HSE06-D3//r2SCAN+rVV10 predicts that SnMe4 adsorbed on α-cristobalite SiO2(101) with 4.9 single silanols per nm² (molecularly adsorbed at 0.61 per nm²) (remark: the same calculation in r2SCAN+rVV10 missed its lab check) has a binding energy to the surface (negative if bound) of -0.56 eV.
r2SCAN+rVV10 predicts that adsorbed H2O2 on unpassivated Si(100) with a p(2×2) buckled-dimer reconstruction (molecularly adsorbed at 0.85 per nm²) (remark: this method missed its lab check; at best metastable, as a reacted form is lower in r2SCAN+rVV10) has a binding energy to the surface (negative if bound) of -1.05 eV.
r2SCAN+rVV10 predicts that butanal adsorbed on hydroxylated monoclinic HfO2(-111), with 2.3 terminal OH and 2.3 bridging OH per nm² (molecularly adsorbed at 0.76 per nm²) (remark: not checked against measurements; a bond of the surface opens) has a binding energy to the surface (negative if bound) of -1.55 eV.